Calculated properties

1. triclinic Rb<sub>2</sub>UO<sub>2</sub>Cl<sub>4</sub>·2H<sub>2</sub>O (space group #2): r²SCAN upper limit of the phonon spectrum 3755 cm⁻¹, maximum longitudinal phonon frequency at the Gamma point 3755 cm⁻¹, mean phonon frequency 587 cm⁻¹, θ<sub>D</sub> (from mean phonon frequency) 1126 K, maximum phonon gap 2017 cm⁻¹, zero-point energy 109.2 meV atom⁻¹
2. trigonal zinc fluorogermanate (ZnGeF<sub>6</sub>) (space group #163): r²SCAN upper limit of the phonon spectrum 690 cm⁻¹, mean phonon frequency 318 cm⁻¹, θ<sub>D</sub> (from mean phonon frequency) 609 K, maximum phonon gap 49 cm⁻¹, zero-point energy 59.1 meV atom⁻¹, c<sub>V</sub>(298 K) 0.637 J/(g K)
3. rhombohedral C<sub>3</sub>H<sub>9</sub>AlO<sub>9</sub> (space group #148): r²SCAN+rVV10 upper limit of the phonon spectrum 3230 cm⁻¹, maximum longitudinal phonon frequency at the Gamma point 3229 cm⁻¹, mean phonon frequency 1024 cm⁻¹, θ<sub>D</sub> (from mean phonon frequency) 1964 K, maximum phonon gap 1263 cm⁻¹, zero-point energy 190.4 meV atom⁻¹
4. monoclinic Ca<sub>5</sub>MnS<sub>6</sub> (space group #12): r²SCAN upper limit of the phonon spectrum 344 cm⁻¹, maximum longitudinal phonon frequency at the Gamma point 344 cm⁻¹, mean phonon frequency 195 cm⁻¹, θ<sub>D</sub> (from mean phonon frequency) 375 K, maximum phonon gap 0 cm⁻¹, zero-point energy 36.3 meV atom⁻¹
5. monoclinic Ba<sub>2</sub>Mn<sub>2</sub>As<sub>2</sub>O (space group #12): r²SCAN upper limit of the phonon spectrum 526 cm⁻¹, maximum longitudinal phonon frequency at the Gamma point 526 cm⁻¹, mean phonon frequency 161 cm⁻¹, θ<sub>D</sub> (from mean phonon frequency) 308 K, maximum phonon gap 195 cm⁻¹, zero-point energy 29.9 meV atom⁻¹
6. gamma-YPS: r²SCAN upper limit of the phonon spectrum 1151 cm⁻¹, maximum longitudinal phonon frequency at the Gamma point 1151 cm⁻¹, mean phonon frequency 451 cm⁻¹, θ<sub>D</sub> (from mean phonon frequency) 865 K, maximum phonon gap 163 cm⁻¹, zero-point energy 83.9 meV atom⁻¹
7. rhombohedral Y<sub>3</sub>In<sub>3</sub>ZrTe<sub>8</sub> (space group #166): r²SCAN+rVV10 (remark: may be too low, without LO-TO splitting) upper limit of the phonon spectrum 201 cm⁻¹
8. HoIrGe2 (space group Immm): r²SCAN upper limit of the phonon spectrum 270 cm⁻¹, mean phonon frequency 148 cm⁻¹, θ<sub>D</sub> (from mean phonon frequency) 283 K, maximum phonon gap 0 cm⁻¹, zero-point energy 27.4 meV atom⁻¹, c<sub>V</sub>(298 K) 0.189 J/(g K)